Calculated properties

Formula; Symmetry; System; Theory; Remark; Result
Cd2ZnSe3; P3m1; under biaxial strain of +1.5% in the (11-20) plane, other dimensions fixed; Stillinger-Weber (force field); -; "strain energy 4.793 meV per atom; mean in-plane stress σ_∥ (positive = tensile) 1.933 GPa"
LiNbO3-type MnSnO3; -; -; rigid-ion Morse (force field); -; "Hill-averaged shear modulus G_H 90.31 GPa; Hill-averaged Young's modulus 229.4 GPa"
Ga2Te5; I4/m; -; PET-OMat-S+D3(BJ) (machine-learned potential); -; enthalpy of formation -0.2 eV atom⁻¹
GeSiO4; C2; at 4 GPa; HSE06@PBE; -; computed band gap E_g 6.1 eV
IrCo2NiSi8; R3m; -; PET-OMat-S (machine-learned potential); -; volume 14 A^3/atom
TiMoS4; P-6m2; at 6 GPa; rev-vdW-DF2; -; volume 17 A^3/atom
K3Na3Cu6As4; Cm; -; DFT (PBEsol); -; hole effective mass m_h* harmonically averaged over directions 0.509 m0
Mg2TiZrO6; R3; -; rigid-ion Morse (force field); -; volume 11 A^3/atom
Mg3SeTe2; P3m1; -; DFT (PBEsol); without LO-TO splitting; top zone-centre optical mode 312 cm-1
Rb5Cl4I; P4/mmm; at 1.5 GPa; DFT (PBE); -; volume change -9.780 %
CdCu3O4; Pm; ε_biax = +2.4% in the (001) plane; DFT (PBEsol); -; "longest center-to-vertex distance in the O coordination polyhedron 2.192 Å; perpendicular strain ε_⊥ along the (001) normal -3.553 %"
RhCo3Si4; R3; -; MACE-MPA-0 (machine-learned potential); without LO-TO splitting; top zone-centre optical mode 419 cm-1
Al3P2As; Imm2; -2.25% [001] uniaxial strain; DFT (PBEsol); -; volume 21 A^3/atom
B6N5P; P-62m; at 4.5 GPa; HSE06@PBE; -; computed minimum direct band gap 1.305 eV
CsRbPtCl6; F-43m; at 1.5 GPa; DFT (PBE); -; volume 28 A^3/atom
Sr5Sb3O12; P-1; +1.6% [010] uniaxial strain; MACE-MPA-0 (machine-learned potential); -; volume 15 A^3/atom
In4Al4As7Sb; Pm; -1% biaxial strain in the (001) plane; MACE-MPA-0 (machine-learned potential); -; volume 27 A^3/atom
WS2; -; 2D slab, biaxial in-plane strain ε = -0.75%; Stillinger-Weber (force field); -; "strain energy 1.578 meV per atom; mean in-plane 2D stress (positive = tensile) -1.213 N/m"
SnGeN2; P21/c; -; DFT (PBE); -; enthalpy of formation 0.1 eV atom⁻¹
W2SSe3; P3m1; -1% [1-100] uniaxial strain; SevenNet-l3i5+D3(BJ) (machine-learned potential); -; "strain energy 0.790 meV per atom; uniaxial stress (+ tensile, − compressive) -1.292 GPa"
BaCo2F8; I4/mmm; -; r2SCAN meta-GGA; -; highest spin magnetic moment among all atomic sites 3.150 μ_B
ScFeSi; Pnma; -; DFT (PBE); -; computed gap between occupied and unoccupied bands at the sampled k-points (may overestimate the band gap, reported as 0 below 0.1 eV) 0.00 eV
ZrSiC2; P3m1; -; r2SCAN meta-GGA; -; volume 13 A^3/atom
Cd2Bi; P6/mmm; same cell size and shape as In2Bi; DFT-LDA; doubtful; density of electronic states g(E) within roughly 0.2 eV on either side of the Fermi level 0.582 states/eV per atom